Simulation summary

Cr₃Ni₃Pd in P4/mmm; DFT-r2SCAN; net moment 0.08 μB/atom
Ca₂CoFe₂N₃ in Cc; DFT-r2SCAN (remark: the magnetic order is undecided); net moment 0.25 μB/atom
Zr₇B₃ in P6₃mc; DFT-r2SCAN; net moment 0.00 μB/atom
AgSiF₆ in P-1; DFT-r2SCAN (remark: the magnetic order is undecided); net moment 0.12 μB/atom
WRu in P-6m2; DFT-r2SCAN; net moment 0.00 μB/atom
Au₂Al₃Si₅ in I-42m; DFT-r2SCAN; net moment 0.00 μB/atom
Zr10MoBi5 in I422; DFT-r2SCAN; net moment 0.00 μB/atom
Au3Ga5Al in P3m1; DFT-r2SCAN; net moment 0.00 μB/atom
BeGe₂P₂ in P2; r2SCAN+rVV10; net moment 0.00 μB/atom
La₂PdSiO₆ in P2₁/c; r2SCAN+rVV10; net moment 0.00 μB/atom
β-silver orthovanadate; DFT-r2SCAN; net moment 0.00 μB/atom
rock-salt LaTe in Fm-3m; SCAN; net moment 0.00 μB/atom
MnGaO₂(BO₃) in P2₁/c; r2SCAN+U; net moment 0.38 μB/atom
CoZnB in P-1; DFT-r2SCAN; net moment 0.00 μB/atom
Au2RuSe3 in Pm; r2SCAN+rVV10; net moment 0.01 μB/atom
Be2(BO3)(OH) in C2; r2SCAN+rVV10; net moment 0.00 μB/atom
Mo7Si3 in P-1; DFT-r2SCAN; net moment 0.00 μB/atom
Ag₃Ga₂P₃ in P3; r2SCAN+rVV10; net moment 0.00 μB/atom
Zn₃NiTe₅ in P3m1; r2SCAN+rVV10 (remark: the magnetic order is undecided); net moment 0.02 μB/atom
Sc₃B in P-3m1; DFT-r2SCAN (remark: the magnetic order is undecided); net moment 0.16 μB/atom
Mn₂Pt in Cmcm; DFT-r2SCAN; net moment 0.00 μB/atom
AlB₈ in P-1; DFT-r2SCAN; net moment 0.00 μB/atom
InGaSbAs in P3m1; r2SCAN+rVV10; net moment 0.00 μB/atom
BaSrTiF₆ in C2/m; r2SCAN+U; net moment 0.00 μB/atom
Al₂NbVTe₆ in P-1; r2SCAN+rVV10 (remark: the magnetic order is undecided); net moment 0.01 μB/atom
InMo3N5 in Cm; DFT-r2SCAN; net moment 0.00 μB/atom
Rh(BF₄)F₂ in P2₁/m; DFT-r2SCAN; net moment 0.00 μB/atom
LaCu₃O₂(CO₃) in R3m; r2SCAN+rVV10; net moment 0.00 μB/atom
ordered AuGa₁.₅Al₀.₅ in C222₁; DFT-r2SCAN; net moment 0.00 μB/atom
potassium monoferrite in I-42d; DFT-HSE06; net moment 0.00 μB/atom
KSr2Ti2OsO9 in P21/m; r2SCAN+U; net moment 0.00 μB/atom
GeS₄ in I4₁/amd; r2SCAN+rVV10; net moment 0.00 μB/atom